DFT results

Compound  Space group  System  lab value  Functional  Remark  Result
Ti3V2N5  R-3m  at 20 GPa  -  AM05  doubtful  mean density of states in a window of roughly ±0.2 eV centred on EF 0.469 states/eV per atom
In2O3  P-3m1  on the lattice of Gd2O3  -  GGA-PBEsol  doubtful  mean density of states in a window of roughly ±0.2 eV centred on EF 0.028 states/eV per atom
Sr2BiNbO6  P4/mmm  -  -  SCAN  -  mean density of states in a window of roughly ±0.2 eV centred on EF 0.123 states/eV per atom
ZrTe₂  P3̄m1  -  -  PBE+D3(BJ)  -  mean density of states in a window of roughly ±0.2 eV centred on EF 0.337 states/eV per atom; average Fermi velocity 5.363 10⁵ m/s
ordered Si₀.₅Ge₀.₅  P6₃/mmc  -  -  GFN1-xTB (tight binding)  -  mean density of states in a window of roughly ±0.2 eV centred on EF 0.468 states/eV per atom; average Fermi velocity 6.437 10⁵ m/s; total energy with respect to the Pm structure 381.3 meV atom⁻¹
Hf₂TiMoSi₄  Pm  -2% biaxial strain in the (001) plane  -  r²SCAN  -  mean density of states in a window of roughly ±0.2 eV centred on EF 0.444 states/eV per atom; strain energy per atom 11.84 meV atom⁻¹; half-trace of the in-plane stress tensor (compression negative) -6.019 GPa
Ag3Sb  Pmm2  -  -  GGA-PBEsol  -  mean density of states in a window of roughly ±0.2 eV centred on EF 0.288 states/eV per atom; average Fermi velocity 9.444 10⁵ m/s
CsCl-type FeRh  -  -  ordered moment 3.17 μB (CsCl type, for Fe, ferromagnetic state above 320 K, near-equiatomic)  SCAN  -  mean density of states in a window of roughly ±0.2 eV centred on EF 0.806 states/eV per atom; average Fermi velocity 3.330 10⁵ m/s; spin polarisation in the vicinity of the Fermi level -80.89 %; largest local spin magnetic moment μ_spin 3.382 Bohr magnetons
ordered Co₂Ge₀.₅Si₀.₅  P6̄m2  -  -  optB86b-vdW  -  mean density of states in a window of roughly ±0.2 eV centred on EF 1.018 states/eV per atom
TiTaNbRu₃  Amm2  -3.6% biaxial strain in the (010) plane  -  DFT-LDA  -  mean density of states in a window of roughly ±0.2 eV centred on EF 0.855 states/eV per atom
TaReS2Se2  P-6m2  -  -  DFT-LDA  -  mean density of states in a window of roughly ±0.2 eV centred on EF 0.764 states/eV per atom
NbTi3C2Si2  Pmm2  -0.5% biaxial strain in the (010) plane  -  GGA-PBEsol  -  mean density of states in a window of roughly ±0.2 eV centred on EF 0.644 states/eV per atom; strain energy per atom 0.720 meV atom⁻¹; half-trace of the in-plane stress tensor (compression negative) -1.622 GPa
Cu₂ZnSnO₄  P4mm  at 4.5 GPa  -  PBE+D3(BJ)+U  -  mean density of states in a window of roughly ±0.2 eV centred on EF 0.267 states/eV per atom
Cu₅NiSn₂  Pmm2  -  -  GGA-PBE  -  mean density of states in a window of roughly ±0.2 eV centred on EF 0.349 states/eV per atom
SrAuMnAs₂  I4̄m2  +1.8% shear strain between [001] and [100]  -  GGA-PBEsol  -  mean density of states in a window of roughly ±0.2 eV centred on EF 0.273 states/eV per atom; spin polarisation in the vicinity of the Fermi level 48.07 %; largest local spin magnetic moment μ_spin 3.673 Bohr magnetons; strain energy per atom 0.256 meV atom⁻¹; σ_shear 0.234 GPa
Co3RhAl4  Im-3m  -  -  GGA-PBEsol  -  mean density of states in a window of roughly ±0.2 eV centred on EF 0.409 states/eV per atom
marcasite-type NiAs₂  -  +3.6% uniaxial strain along [010], other dimensions held  -  GGA-PBEsol  -  mean density of states in a window of roughly ±0.2 eV centred on EF 0.426 states/eV per atom; strain energy per atom 15.73 meV atom⁻¹; σ_uniaxial (tensile > 0) 8.461 GPa
TiNbMoSi₆  P2  +2.25% biaxial strain in the (001) plane  -  r²SCAN  -  mean density of states in a window of roughly ±0.2 eV centred on EF 0.302 states/eV per atom; strain energy per atom 19.05 meV atom⁻¹; half-trace of the in-plane stress tensor (compression negative) 9.489 GPa
PdAu₂Cu  P3m1  at 8 GPa  -  r²SCAN  -  mean density of states in a window of roughly ±0.2 eV centred on EF 0.372 states/eV per atom
Sc₂Ta₂GaAs  F222  -0.8% biaxial strain in the (010) plane  -  GGA-PBE  doubtful  mean density of states in a window of roughly ±0.2 eV centred on EF 0.376 states/eV per atom
AuAlI4  R-3m  at 2 GPa  -  PBE+D3(BJ)  -  mean density of states in a window of roughly ±0.2 eV centred on EF 0.727 states/eV per atom
ordered Hg₃P₀.₅As₀.₅  P6̄m2  on the lattice of Ag6PAs  -  DFT-LDA  -  mean density of states in a window of roughly ±0.2 eV centred on EF 0.353 states/eV per atom
Pt2GeSi  Pmm2  on the lattice of Ni2GeSi  -  GGA-PBE  -  mean density of states in a window of roughly ±0.2 eV centred on EF 0.382 states/eV per atom; average Fermi velocity 6.906 10⁵ m/s
NbTi₃Si₄  Pm  -  -  GGA-PBE  -  mean density of states in a window of roughly ±0.2 eV centred on EF 0.481 states/eV per atom
PbSn  R-3m  started as CuPt type  -  r²SCAN+rVV10  -  mean density of states in a window of roughly ±0.2 eV centred on EF 0.496 states/eV per atom; total energy with respect to the P4/mmm structure -40.37 meV atom⁻¹
Ru₂AsSi  Fm3̄m  -  -  GGA-PBE  doubtful  mean density of states in a window of roughly ±0.2 eV centred on EF 0.592 states/eV per atom; average Fermi velocity 4.848 10⁵ m/s
Ta₂NbW₃  Cmmm  +1% biaxial strain in the (001) plane  -  GGA-PBEsol  -  mean density of states in a window of roughly ±0.2 eV centred on EF 0.699 states/eV per atom; strain energy per atom 3.557 meV atom⁻¹; half-trace of the in-plane stress tensor (compression negative) 3.490 GPa
NbN  Fm-3m  -  -  GGA-PBE  doubtful  mean density of states in a window of roughly ±0.2 eV centred on EF 0.459 states/eV per atom
Si₅C₃Ge₂  I4̄m2  -  -  r²SCAN  -  mean density of states in a window of roughly ±0.2 eV centred on EF 0.168 states/eV per atom
V₂WTi₂C₅  R3̄m  -  -  r²SCAN+rVV10  -  mean density of states in a window of roughly ±0.2 eV centred on EF 0.317 states/eV per atom
ordered Ge₀.₅Si₂Sn₀.₅C₂  Imm2  +2% biaxial strain in the (001) plane  -  GFN1-xTB (tight binding)  -  mean density of states in a window of roughly ±0.2 eV centred on EF 0.181 states/eV per atom; strain energy per atom 8.320 meV atom⁻¹; half-trace of the in-plane stress tensor (compression negative) 4.935 GPa
WVTe₄  -  2D sheet, on the lattice of WMoTe4  -  DFT-LDA  -  mean density of states in a window of roughly ±0.2 eV centred on EF 0.687 states/eV per atom